{"formula": "adsorbate-free W(110)", "case": "band of the Mo-O stretch of O bonded to Mo and W (mixed with the W-O stretch of O bonded to Mo and W; one mode per cell) at the reacting site before the step MoO2Cl* → MoO2* + Cl* (earlier: MoO2Cl2 dissociates at its bond to Cl), in-plane cell area of 1.1 nm²", "xc": "rev-vdW-DF2", "remark": "such values missed their lab check in r2SCAN+rVV10; other bonds also changed, which the equation doesn't show", "harmonic wavenumber [cm-1]": 634}
{"formula": "Si0.5Ge0.5(100), with OH on each dimer's Si and H on its Ge, on alternate sides of the row", "case": "band of the Si-O stretch of OH bonded to Si (mixed with the bend of OH bonded to Si; motion of the slab's own bonds; the higher in wavenumber of 2 such; 2 modes per cell) at the reacting site before the step O-H* + MoO2Cl2 → O-MoO2Cl* + HCl, in-plane cell area of 1.2 nm²", "xc": "rev-vdW-DF2", "remark": "one random arrangement of the alloy", "harmonic wavenumber (intensity-weighted mean) [cm-1]": 854}
{"formula": "hydroxylated m-ZrO2(001) (7.5 μ-OH per nm²)", "case": "band of the O-H stretch of OH bonded to Mo and two Zr (one mode per cell) at the reacting site after the step O-H* + MoO2Cl2 → O-MoO2Cl* + HCl, in-plane cell area of 1.1 nm²", "xc": "rev-vdW-DF2", "remark": "such values missed their lab check in r2SCAN+rVV10; the product may have lower forms", "harmonic wavenumber [cm-1]": 3627}
{"formula": "amorphous InGaZnO4 slab bearing 6.9 OH per square nanometer of surface", "case": "band of the Si-Cl stretch of Cl bonded to Si (mixed with the Si-Si stretch of Si bonded to three Cl and Si; the higher in wavenumber of 2 such; one mode per cell) at the reacting site after the step O-Si(SiCl3)Cl2* + H2O → O-Si(SiCl3)Cl(OH)* + HCl (earlier: Si2Cl6 binds at O-H and loses Cl as HCl; SiCl3 = trichlorosilyl), in-plane cell area of 1.2 nm²", "xc": "rev-vdW-DF2", "remark": "such values missed their lab check in r2SCAN+rVV10; one small patch, and a learned potential made the glass; the product may have lower forms", "harmonic wavenumber [cm-1]": 585}
{"formula": "adsorbate-free Ru(0001)", "case": "band of the C-C stretch of CH bonded to two C and Ru (mixed with the bend of CH bonded to two C and two Ru; the 4th highest in wavenumber of 4 such; one mode per cell) at the reacting site after the step RuCp2 → C10H9Ru* + H* (RuCp2 dissociates at a C-H bond of a ring), in-plane cell area of 1.0 nm²", "xc": "r²SCAN+rVV10", "remark": "such values missed their lab check in r2SCAN+rVV10; the product may have lower forms", "harmonic wavenumber [cm-1]": 1074, "harmonic wavenumber with D in place of H [cm-1]": 996}
{"formula": "HfO2", "sg": "Pca21", "case": "N on O's site next to a vacancy of O, charge +3, at a 3-fold site of O, C1 symmetry, local vibrational mode: the only one, mainly a stretch of O-N", "xc": "PBEsol at r²SCAN's lattice", "remark": "its lab check passed, but had no case like this; may lie within the host's longitudinal optical band", "harmonic wavenumber [cm-1]": 838}
{"formula": "adsorbate-free Mo(110)", "case": "band of the bend of CH bonded to two C and Mo (mixed with the bend of CH bonded to two C and two Mo; C-C stretch of CH bonded to two C and Mo; the 4th highest in wavenumber of 6 such; one mode per cell) at the reacting site after the step aniline → NHPh* + H* (aniline dissociates at a bond to H), in-plane cell area of 1.1 nm²", "xc": "rev-vdW-DF2", "remark": "such values missed their lab check in r2SCAN+rVV10; the product may have lower forms", "harmonic wavenumber [cm-1]": 903}
{"formula": "Q³ α-cristobalite SiO2(101) surface (4.9 SiOH nm⁻²)", "case": "band of the bend of CH bonded to two C and Hf (mixed with the C-C stretch of CH bonded to two C and Hf; the 3rd highest in wavenumber of 7 such; 3 modes per cell) at the reacting site after the step O-H* + Hf(MeCp)2Me(OMe) → O-Hf(MeCp)Me(OMe)* + MeCpH, in-plane cell area of 1.6 nm²", "xc": "PBEsol", "remark": "such values missed their lab check in r2SCAN+rVV10; the product may have lower forms", "harmonic wavenumber (intensity-weighted mean) [cm-1]": 1041}
{"formula": "B3 aluminum arsenide", "case": "O substitutional on As, charge +1, C3v symmetry, local vibrational mode: the highest of 5, 2-fold degenerate", "xc": "r2SCAN", "remark": "the structure may be metastable in r2SCAN", "harmonic wavenumber [cm-1]": 458, "harmonic wavenumber (64-site cell, one k-point) [cm-1]": 455, "harmonic wavenumber (¹⁸O in place of ¹⁶O at the defect's O) [cm-1]": 440}
{"formula": "α-alumina", "case": "N-Mg pair (N_O–Mg_Al), charge +2, C1 symmetry, local vibrational mode: the only one", "xc": "RPBE at r²SCAN's lattice", "remark": "its lab check passed, but had no case like this; may lie within the host's longitudinal optical band", "harmonic wavenumber [cm-1]": 882}
{"formula": "diamond cubic Si", "sg": "Fd-3m", "case": "B on Si's site next to interstitial Fe, charge +1, Cs but nearly C3v symmetry, local vibrational mode: the highest of 2", "xc": "HSE06 at r²SCAN's lattice", "harmonic wavenumber (64-site cell, one k-point) [cm-1]": 646}
{"formula": "bare Rh(111)", "case": "band of the rock of NH2 bonded to N and Rh (mixed with the twist of NH2 bonded to N and Rh; bend of NH bonded to N and two Rh; one mode per cell) at the reacting site after the step N2H4 → NHNH2* + H* (N2H4 dissociates at a bond to H), 1.0 nm² cell", "xc": "rev-vdW-DF2", "remark": "such values missed their lab check in r2SCAN+rVV10; the product may have lower forms", "harmonic wavenumber [cm-1]": 612}
{"formula": "β-Si3N4(0001) covered with NH2 (6.0 nm⁻²) and NH (6.0 nm⁻²)", "case": "band of the Si-N stretch of NH bonded to Hf and Si (one mode per cell) at the reacting site after the step N-Hf(NH2)(NEtMe)2* + NH3 → N-Hf(NH2)2(NEtMe)* + HNEtMe (earlier: Hf(NEtMe)4 binds at N-H and loses NEtMe as HNEtMe, then NH3 replaces the grafted group's NEtMe with NH2, releasing HNEtMe), in-plane cell area of 1.5 nm²", "xc": "rev-vdW-DF2", "remark": "such values missed their lab check in r2SCAN+rVV10; the product may have lower forms", "harmonic wavenumber [cm-1]": 859}
{"formula": "2H-tungsten diselenide", "sg": "P63/mmc, #194", "case": "N substitutional on Se, 2H polytype, at the measured lattice, charge 0, C3v symmetry, local vibrational mode: the highest of 3", "xc": "r2SCAN", "harmonic wavenumber [cm-1]": 590, "harmonic wavenumber (¹⁵N in place of ¹⁴N at the defect's N) [cm-1]": 571}
{"formula": "clean Si0.25Ge0.75(001) with the 2×1 reconstruction", "case": "band of the rock of PH2 bonded to Si (one mode per cell) at the reacting site after the step PH3(g) → PH2* + H* (at the two atoms of one dimer (bare Si and bare Si)), in-plane cell area of 2.5 nm²", "xc": "rev-vdW-DF2", "remark": "the product may have lower forms", "harmonic wavenumber [cm-1]": 665}
{"formula": "(SH + H)/Ge(100)-(2×1) with one pair on every dimer and all pairs oriented alike along the row", "case": "loss peak (mostly the Ge-H stretch of GeH bonded to three Ge; the higher in wavenumber of 2 such) in the infrared difference spectrum (after less before, reacting groups only, field normal to the surface, 20 cm-1 line width) of the step S-H* + HfCl4 → S-HfCl3* + HCl, in-plane cell area of 1.3 nm²", "xc": "r²SCAN+rVV10", "remark": "the product may have lower forms", "harmonic wavenumber [cm-1]": 2079}
{"formula": "zinc-blende gallium arsenide", "case": "Li-Mg pair (Li_i–Mg_Ga), charge 0, C2v symmetry, local vibrational mode: the highest of 6, shared by the defect's Mg and Li", "xc": "HSE06 at r²SCAN's lattice", "harmonic wavenumber (64-site cell, one k-point) [cm-1]": 418}
{"formula": "adsorbate-free Ir(111)", "case": "band of the bend of CH bonded to two C and Ru (mixed with the rock of CH2 bonded to two C; the 4th highest in wavenumber of 5 such; 8 modes per cell) at the reacting site after the step Ru(EtCp)2 → C14H17Ru* + H* (Ru(EtCp)2 dissociates at a C-H bond of an ethyl's CH3), in-plane cell area of 1.0 nm²", "xc": "r²SCAN+rVV10", "remark": "such values missed their lab check in r2SCAN+rVV10; the product may have lower forms", "harmonic wavenumber (intensity-weighted mean) [cm-1]": 897, "harmonic wavenumber with D in place of H [cm-1]": 715}
{"formula": "AlN(0001) covered by 3/4 ML NH2 + 1/4 ML NH3 at Al atop sites", "case": "band of the wag of NH2 bonded to Al (mixed with the rock of NH2 bonded to Al; the 2nd highest in wavenumber of 4 such; 2 modes per cell), in-plane cell area of 1.0 nm²", "xc": "rev-vdW-DF2", "remark": "the slab has an unscreened polarization field", "harmonic wavenumber (intensity-weighted mean) [cm-1]": 699}
{"formula": "ordered Hf0.5Zr0.5O2", "sg": "Pc, #7", "case": "Ga-C pair (Ga_Hf–C_O), polar orthorhombic phase, Hf and Zr in alternate (001) planes, charge +1, at a 4-fold site of O, C1 symmetry, local vibrational mode: the 2nd highest of 2, an asymmetric O-C-Zr stretch", "xc": "PBEsol at r²SCAN's lattice", "remark": "its lab check passed, but had no case like this; may lie within the host's longitudinal optical band", "harmonic wavenumber [cm-1]": 807}
{"formula": "adsorbate-free Cu(110)", "case": "band of the symmetric Cu-N stretch of N bonded to two C and two Cu (mixed with the motion of the slab's own bonds; one mode per cell) at the reacting site after the step SiMe3(NMe2) → SiMe3* + NMe2*, in-plane cell area of 1.1 nm²", "xc": "rev-vdW-DF2", "remark": "such values missed their lab check in r2SCAN+rVV10; the product may have lower forms", "harmonic wavenumber [cm-1]": 296}
{"formula": "2H-tungsten disulfide", "case": "vacancy-C pair (Vac_W–C_S), 2H polytype, at the measured lattice, charge -2, C1 symmetry, local vibrational mode: the highest of 4", "xc": "r2SCAN", "harmonic wavenumber [cm-1]": 783, "harmonic wavenumber (¹³C in place of ¹²C at the defect's C) [cm-1]": 755}
{"formula": "C-type yttrium oxide", "case": "Si-Hf pair (Si_Y–Hf_Y), charge -1, C1 symmetry, local vibrational mode: the highest of 2 found about its light atoms, mainly a stretch of O-Si", "xc": "RPBE at r²SCAN's lattice", "remark": "its lab check passed, but had no case like this", "harmonic wavenumber [cm-1]": 727}
{"formula": "4H-silicon carbide", "sg": "P63mc, #186", "case": "S substitutional on Si, 4H polytype, charge 0, Cs symmetry, local vibrational mode: the 2nd highest of 4 found about its light atoms, mostly of atoms other than the defect's S, in a phonon gap", "xc": "r2SCAN", "remark": "its lab check passed, but had no case like this", "harmonic wavenumber [cm-1]": 710, "harmonic wavenumber (³⁴S in place of ³²S at the defect's S) [cm-1]": 708}